the reaction TaI5* → TaI4* + I* on Si-terminated TaSi2(10-12) precovered with 11.8 Si per nm², 1.53 nm² cell / harmonic transition-state theory on RPBE//rev-vdW-DF2 (remark: the saddle has no imaginary mode on a rigid slab; may be too fast, as any rise to the separated fragments isn't counted) / log10 of the reactive sticking probability at 300 °C -5.6